First-principles data

## TiP₂S₆ (No. 146), 2D sheet, 2L
r2SCAN+D3(BJ) results
energy of cleavage: 0.29 J m-2

## Bi2Te3-type In2Te3 (R-3m), Se substituting for In, 1 in 14
optB88-vdW results
remark: doubtful: it includes the strain energy of another functional's geometry
substitution energy: 1.12 eV

## In₅GaN₄As₂ (No. 1), Sn_As center (next to 1 Ga and 3 In), 1 of 4 replaced
r2SCAN+rVV10 results
substitution energy: 1.76 eV

## ordered GaP₀.₇₅Sb₀.₂₅ (No. 121), (100) surface, d_slab = 8.4 Å
DFT (r2SCAN) results
remark: doubtful: the cells may differ in a second way, such as a distortion that only some of them made, so their differences needn't come from the stated change
workfunction: 4.81 eV